NaMgI$_3$ (R$\bar{3}$) by r2SCAN => density 4.02 g/cm³, energy above competing phases 33 meV/atom, cohesive energy 2.61 eV/atom
CdGeN$_2$ (Pca2$_1$) by r2SCAN => energy given off on taking up O2 5.28 eV per molecule, mass that the first step takes up as O2 15.0 %